{"compound": "orthorhombic Nb2MoO8 (niobium molybdenum oxide)", "space_group": "Cmm2", "method": "r2SCAN+rVV10", "total magnetic moment per atom [μB/atom]": 0.00}